compound; case; functional; remark; bond dissociation energy at 0 K [eV]
dissociation of CrCl3 into CrCl2 and Cl in the gas phase; -; ωB97M-V//ωB97X-D3(BJ); not checked against measurements; 2.83
the gas-phase dissociation RhCl(PF3) → RhCl + PF3; -; PBE0-D3(BJ)//ωB97X-D3(BJ); "not checked against measurements; a ground state's spin is unsure"; 1.90
gas-phase dissociation 2-C5F8 → CF3CFCCCF3 + F; parent molecule: octafluoro-2-pentyne; B2GP-PLYP-D3(BJ)//ωB97X-D3(BJ); not checked against measurements; 4.38
gas-phase dissociation Hthd → (CH3)2CC(OH)CHC(O)C(CH3)3 + CH3; parent molecule: 2,2,6,6-tetramethyl-3,5-heptanedione (enol); PBE0-D3(BJ)//ωB97X-D3(BJ); not checked against measurements; 2.96
gas-phase dissociation GaH3(NCMe) → GaH3 + MeCN; NCMe: acetonitrile; B2GP-PLYP-D3(BJ)//ωB97X-D3(BJ); not checked against measurements; 0.61
dissociation of MoCl2Br3 into MoClBr3 and Cl in the gas phase; -; CCSD(T)//ωB97X-D3(BJ); "not checked against measurements; some of this molecule's thresholds have a large triples correction"; 1.85
gas-phase dissociation TeMe(NCO) → Te(NCO) + CH3; -; PBE0-D3(BJ)//ωB97X-D3(BJ); not checked against measurements; 2.23
gas-phase dissociation RuMeF → RuMe + F; -; CCSD(T)//ωB97X-D3(BJ); not checked against measurements; 4.68
the gas-phase dissociation TaCl5(CO) → TaCl4(CO) + Cl; -; PBE0-D3(BJ)//ωB97X-D3(BJ); not checked against measurements; 3.41
gas-phase dissociation Si(vinyl)F3 → Si(vinyl)F2 + F; -; PBE0-D3(BJ)//ωB97X-D3(BJ); not checked against measurements; 6.74
gas-phase dissociation CH2=NH → CH2 + NH; parent molecule: methanimine; r2SCAN-D4//ωB97X-D3(BJ); not checked against measurements; 6.31
gas-phase dissociation Mo(MeCp)(CO)(NO) → Mo(CO)(NO) + MeCp; -; ωB97M-V//ωB97X-D3(BJ); "not checked against measurements; the double hybrid and the other functionals disagree; a ground state's spin is unsure"; 4.56
gas-phase dissociation InMe(NH3) → In(NH3) + CH3; -; B2GP-PLYP-D3(BJ)//ωB97X-D3(BJ); not checked against measurements; 2.22
gas-phase dissociation P(OMe)2 → P(OMe) + OCH3; -; r2SCAN-D4//ωB97X-D3(BJ); not checked against measurements; 3.38
gas-phase dissociation Mo(EtCp)2H2 → Mo(EtCp)H2 + EtCp; -; ωB97M-V//ωB97X-D3(BJ); not checked against measurements; 4.91
dissociation of ScCl3(CO) into ScCl2(CO) and Cl in the gas phase; -; CCSD(T)//ωB97X-D3(BJ); not checked against measurements; 5.09